Computed values

Formula & Symmetry & System & Theory & Remark & Result & observed \\
\hline
CsRbSr2Sb2 & #99 & - & HSE06 & - & incompressibility 16 GPa & - \\
Zr2BiO2 & I4/mmm & neutral Bi vacancy, 25-atom cell, from the pure elements & r²SCAN & - & ΔEf 2.29 eV & - \\
YAgS2 & P2/m & (100) surface, 13.0 Å film & LDA & doubtful: it includes the strain energy of another functional's geometry & surface energy per unit area 0.46 J/m2 & - \\
BaGeAs2 & #122 & (110) face, film thickness 15.8 Å & HSE06 & - & mean nearest-neighbour (NN) spacing 2.613 Å; extent of the slab's atomic coordinates along the surface normal 14.46 Å; minimum nearest-neighbour distance 2.276 Å & - \\
Sc3Hf9Al23Ga & #8 & - & PBEsol & - & D(E) averaged from about 0.4 eV below to about 0.4 eV above EF 0.369 states/eV per atom & - \\
V2FeGa & #40 & (110) face, film thickness 9.3 Å & BEEF-vdW & - & D(E) averaged from about 0.2 eV below to about 0.2 eV above EF 1.024 states/eV per atom & - \\
HfCuGaAl & Pmmm & Au substituting for Ga, 1 in 8 & r2SCAN+SOC & doubtful: it includes the strain energy of another functional's geometry & substitution energy E_sub 0.28 eV & - \\
Ir2Zn2Ga & P4/mbm & Sn substituting for Zn, 1 in 12 & r2SCAN+SOC & doubtful: it includes the strain energy of another functional's geometry & substitution energy E_sub 0.62 eV & - \\
PtCu4Ag & #12 & - & EAM (force field) & doubtful: it relaxed to a cell whose proportions differ from the given one's by over 8% & volume 13.1 Å³ per atom & - \\
Ga3Al3N4P2 & #156 & neutral vacant nitrogen site (site 3 of 4), 36-site supercell & LDA & - & D(E) averaged from about 0.4 eV below to about 0.4 eV above EF 0.124 states/eV per atom & - \\
CrIr3 & #221 & niobium substitutional on iridium, 16.7% Nb-doped & PBEsol & - & unit cell dimension a 3.808 Å; mean distance between the dopant and its 12 nearest neighbours 2.693 Å; lattice volume change on a per-atom basis 2.552 % & - \\
Ca2Au3Bi & #191 & magnesium substitutional on calcium (next to 8 Au, 4 Bi and 2 Ca), 8.33% Mg-doped & HSE06 & doubtful & D(E) averaged from about 0.4 eV below to about 0.4 eV above EF 0.271 states/eV per atom & - \\
PdNi4 & #87 & (110) face, film thickness 8.0 Å & HSE03 & doubtful: the run may have ended in a false, metastable or unconverged electronic or spin state & E_vac − EF 4.15 eV & - \\
SrPdF6 & R-3m & O substituting for F, 1 in 24 & PBEsol & - & calculated largest energy gap near the Fermi level 0.680 eV; calculated gap between the highest occupied and lowest unoccupied levels 0.680 eV & - \\
Ta2PdC & #166 & neutral vacant palladium site, 28-site supercell & PBEsol & - & D(E) averaged from about 0.4 eV below to about 0.4 eV above EF 0.537 states/eV per atom & - \\
Sc2STe2 & #8 & - & LDA & - & volume 24.8 Å³ per atom & - \\
Sr3Rh7Cu2 & #12 & neutral vacant rhodium site (7-fold site), 36-site supercell & r²SCAN & - & average outward displacement of the defect's nearest neighbors 0.043 Å; maximum atomic displacement in the host lattice 0.133 Å & - \\
WMoGe2Si2 & #38 & zirconium substitutional on tungsten, 1/6 substitution & SCAN+rVV10 & - & D(E) averaged from about 0.4 eV below to about 0.4 eV above EF 0.228 states/eV per atom & - \\
Y3Sb2Se & #164 & (11-20) face, film thickness 4.2 Å & r²SCAN & - & mean nearest-neighbour (NN) spacing 2.848 Å; extent of the slab's atomic coordinates along the surface normal 2.799 Å; minimum nearest-neighbour distance 2.749 Å & - \\
VCuAl & P4/nmm & Zr substituting for V, 1 in 8 & r²SCAN & - & unit cell dimension a 3.108 Å; c-axis length 8.508 Å; mean distance between the dopant and its 14 nearest neighbours 2.863 Å; lattice volume change on a per-atom basis 3.636 % & - \\
Ti3Pt & #223 & gallium substitutional on titanium, 1/24 substitution & PBEsol & - & substitution energy E_sub -0.11 eV & - \\
MgHfIr2 & #123 & zinc substitutional on magnesium, 1/8 substitution & rVV10 & doubtful: it includes the strain energy of another functional's geometry & substitution energy E_sub 0.51 eV & - \\
SrBi2O6 & P-31m & - & mBJ & - & calculated largest energy gap near the Fermi level 2.546 eV; calculated gap between the highest occupied and lowest unoccupied levels 2.546 eV & optical gap = 2.0 eV (diffuse reflectance) \\
dilithium hexafluorozirconate & #162 & (11-20) face, film thickness 10.0 Å & SevenNet-0 (machine-learned potential) & - & surface energy per unit area 0.67 J/m2 & - \\
MoN & P31c & Mg substituting for Mo (site 1 of 2), 1 in 24 & r²SCAN & doubtful: a reported test of magnetic order or of stability may not show what is said of it & mean distance between the dopant and its 6 nearest neighbours 2.153 Å & - \\
Mg2CoIrSn2 & #115 & - & vdW-DF-cx+SOC & - & D(E) averaged from about 0.4 eV below to about 0.4 eV above EF 0.522 states/eV per atom & - \\
Sc5Ga2Te & #69 & silicon substitutional on gallium, 1/8 substitution & PBEsol & - & substitution energy E_sub -0.58 eV & - \\
SrRh2Zn2 & #139 & (100) face, film thickness 4.3 Å & r2SCAN+D3(BJ)-ATM & - & surface energy per unit area 1.29 J/m2 & - \\
Co2Zr3Si4 & #12 & - & SevenNet-0 (machine-learned potential) & - & formation energy from the elements -0.87 eV atom⁻¹ & - \\
Pt2Te & P63/mmc & - & PBEsol & - & volume 19.2 Å³ per atom & - \\
U3H2O10 & P-1 & P substituting for O (site 5 of 5), 1 in 20 & TASK & - & net spin magnetization integrated over the cell 0.997 μB; largest on-site spin moment 0.443 μB & - \\
Ge2S3Se & - & nanosheet & HSE06 & doubtful: it includes the strain energy of another functional's geometry & formation energy from the elements -0.19 eV atom⁻¹ & - \\